Within MACE-MPA-0 (machine-learned potential), Lu$_4$AsSb$_2$Bi (P2/m, #10) is found to have a formation energy of -1.0 eV/atom. Au$_2$AgSb (P4/mmm, #123) was studied in r²SCAN, where its formation energy equals 0.1 eV/atom. Within GGA-PBEsol, Ta$_2$S$_5$ (C2/c, #15) is found to have a formation energy of -0.8 eV/atom. Pt$_2$Se$_3$ (R$\bar{3}$m, #166) was studied in rVV10, where its formation energy equals -0.2 eV/atom. Within MACE-MPA-0 (machine-learned potential), Pb$_2$CuO$_2$ClBr (I4mm, #107) is found to have a formation energy of -1.0 eV/atom. Zr$_4$PSe$_5$ (C2/m, #12) was studied in r²SCAN, where its formation energy equals -1.6 eV/atom. Within PET-OMat-S (machine-learned potential), V$_6$NiBi$_2$ (P$\bar{6}$2m, #189) is found to have a formation energy of 0.3 eV/atom. tetragonal thallium sodium lanthanum fluoride Tl2NaLaF6 (#87) was studied in GGA-PBEsol, where its formation energy equals -2.8 eV/atom.